Simulation summary

r2SCAN meta-GGA gives palladium at the indium position in bixbyite In2O3 (In site with S6 symmetry, charge state +1) a displacement of Pd from the lattice site of 0.00 Å.